Crystal  Space group  System  Functional  Shear modulus [GPa]  Young's modulus [GPa]
LaYMg4Si4  P4/mmm, No. 123  spin-unpolarized  r²SCAN  50  122